Computed values

Formula & Symmetry & Functional & Calculated smallest direct gap [eV] \\
\hline
TiSi$_{2}$O$_{6}$ & No. 5 & DFT-PBEsol & 4.404 \\
Sc$_{3}$AlTe$_{6}$ & No. 148 & LAK & 1.240 \\